* Fe5 Ge2 In3 (Cmcm): DFT-r2SCAN lowest formation energy of an AB + BA antisite defect pair 0.42 eV
* ordered Mg₀.₂₅Cd₀.₂₅Zn₀.₅Te (I-4), elements: metals: DFT-r2SCAN lowest formation energy of an AB + BA antisite defect pair 0.00 eV
* AgHg2InS4 (I-42m), elements: metals: DFT-r2SCAN lowest formation energy of an AB + BA antisite defect pair 0.18 eV
* Cu3 Ho3 Sb4 (I-43d): DFT-r2SCAN (remark: another defect is cheaper) lowest formation energy of an AB + BA antisite defect pair 5.00 eV